Calculated properties

1. gas-phase dissociative ionization e⁻ + BMe3(SMe2) → BMe3 + Me2S⁺ + 2 e⁻: ωB97M-V//ωB97X-D3(BJ) (remark: not checked against measurements) reaction threshold energy from thermochemistry at 0 K 8.84 eV
2. hydroxylated wurtzite ZnO(0001), with 5.6 bridging OH per nm², surface Zn atom (bonded to 4 O; 1.3 Å below the adsorbate-free surface's top heavy atom; one of 3 alike) beside reacted AlMe3 (split into C2H6Al (on O) and CH3 (on Zn)), coverage 0.92 per nm²: r²SCAN ΔSCF on r²SCAN+rVV10 geometries (remark: its lab check passed, but had no case like this; the slab has an unscreened polarization field; other products may be lower) core-hole screening contribution to the Zn 2p3/2 BE shift relative to the substrate signal 0.22 eV